C-type Y$_2$O$_3$, Al-Al pair (Al$_{Y}$–Al$_{Y}$), charge +1, spin 1/2, on the Y site with 6 O at a mean 2.28 Å and the Y site with 6 O at a mean 2.28 Å, about C1 symmetry, nucleus: Y with 6 O at 2.21 to 2.50 Å, 2.5 Å from the atom with the most spin, mean of 2 alike; PBEsol on HSE06 geometries (remark: a lower, rearranged state exists; the isotropic part lacks core polarization); A$_{iso}$(⁸⁹Y): 4.00 MHz; anisotropic ⁸⁹Y hyperfine parameter b (A∥ = a + 2b): 0.13 MHz